Calculated properties

CaMg4NbO6 (space group C2/m) by r2SCAN -> average distance from Mg to its 6 nearest neighbors 2.148 Å, average distance from Ca to its 6 nearest neighbors 2.336 Å
CaMgFe$_{6}$O$_{10}$ (space group Amm2, No. 38) by r2SCAN -> average distance from Mg to its 6 nearest neighbors 2.190 Å